Simulation summary

Hf2Zn2Sn (space group Cmmm) by vdW-DF3-opt1 => heat of formation -0.32 eV atom⁻¹